Formula  Space group  System  Functional  Remark  Result  measured
Nb6C5N  P-31m  -1.5% biaxial strain in the (0001) plane  DFT-r2SCAN  -  lattice parameter a 5.276 Å; lattice parameter c 5.419 Å; density ρ 8.027 g/cm³; ⟨d_NN⟩ 2.214 Å; minimum distance from C to its nearest neighbors 2.207 Å; maximum first-shell bond length around carbon 2.231 Å  -
PbZn3S3Te  R3m, no. 160  -  DFT-r2SCAN  -  V/N 24 Å^3/atom  -
Ti3Se4  C2/m, no. 12  at 2 gigapascals  TM  doubtful  largest single-site spin moment (m_max) 0.286 Bohr magnetons  -
RuCo8  I4/mmm, no. 139  -  DFT-PBEsol  -  magnetic moment per atom 1.5 μB per atom  -
In2Al5As4Sb3  R3m, no. 160  -  PET-OMat-S (machine-learned potential)  -  C44 25.91 GPa; Poisson's ratio (Hill) 0.270; hardness (Vickers, empirical estimate) 4.264 GPa; polycrystalline longitudinal sound velocity 4.525 km/s; transverse wave speed c_T in a polycrystalline solid 2.541 km/s; Debye characteristic temperature from elastic data 277.5 K  -
AuCoS2  P6_3/mmc, no. 194  -  DFT-HSE06  -  computed direct gap E_g,dir 2.320 eV  -
HfZr3Sn2As2  P3m1  -  SevenNet-0 (machine-learned potential)  -  E_form -0.8 eV/atom  -
Al5Sc3  Cmmm, no. 65  -  DFT-PBEsol  -  E_form -0.4 eV/atom  -
Mg3STe2  Imm2, no. 44  -  vdW-DF2  -  Debye characteristic temperature from elastic data 238.5 K  -
ThSi2-type BaGe2  I4_1/amd, no. 141  -  PBEsol+SOC  -  computed E_g 0.0 eV  BaGe2 (orthorhombic, Pnma): band gap 1.0 eV
Co2AgGe4  R-3m, no. 166  -  LAK  doubtful: it includes the strain energy of another functional's geometry  E_form 0.2 eV/atom  -
Ca2Nb2O7  C2/m, no. 12  biaxially strained by +2% in the (001) plane, cell otherwise fixed  DFT-HSE06  -  computed E_g 5.6 eV  unstrained Ca2Nb2O7 (phase not stated): band gap 4.3 eV (powder)
Al3InP4S12Se4  P1  on the lattice of Al3GaP4S12Se4  DFT-r2SCAN  -  ⟨d_NN⟩ 2.118 Å; avg. NN distance at the In site (4 neighbors) 2.506 Å  -
RhTeBr  P3m1, no. 156  -  DFT-r2SCAN  -  CBM effective mass 0.87 m_e  -
Al2B6N5P3  P3m1, no. 156  -  GFN1-xTB (tight binding)  -  V/N 10 Å^3/atom  -
Be2SSe  I-42d, no. 122  -  PET-OMAD-S (machine-learned potential)  -  VRH shear modulus G 56.92 GPa; Young's modulus E in the Hill approximation 139.3 GPa; C11 137.9 GPa; C12 56.31 GPa; C13 57.26 GPa; C33 137.3 GPa  -
β-BiFeO3  -  at 6 gigapascals  MS-PBEl  not the ground state; doubtful: the run may have ended in a false, metastable or unconverged electronic or spin state  magnetic moment per atom 0.6 μB per atom  BiFeO3 (perovskite): saturation moment per atom 0.01 μB (in a saturating field, 5 K, weak ferromagnetism of canted antiferromagnet, epitaxial film, SQUID magnetometry)
Al6NP4As  P3m1, no. 156  at 4 gigapascals  DFT-HSE06  -  V/N 18 Å^3/atom  -
AuGaOS  P21/c  -  DFT-r2SCAN  -  strong-absorption edge at α = 10 × 10⁴ cm⁻¹ 3.254 eV; reflectance at 589 nm 19.50 %; index of refraction n for 589 nm light 2.582; k at 589 nm 0.000; index of refraction n for 193 nm light 1.913; k at 193 nm 1.590  -
Co7Ge  Pmm2  -  DFT-PBEsol  -  magnetic moment per atom 1.2 μB per atom  -
Ni6AgAu  P4/mmm, no. 123  ferromagnetic  DFT-r2SCAN  -  E_form 0.2 eV/atom  -
Ca2SiTe4  P21/m  -  DFT-r2SCAN  -  V/N 32 Å^3/atom  -
MnPtO4  C2/m  -  r2SCAN+D3(BJ)  doubtful  CBM effective mass 1.29 m_e  -
Pd2CuSn  P4/mmm  -  DFT-PBEsol  -  V/N 15 Å^3/atom  -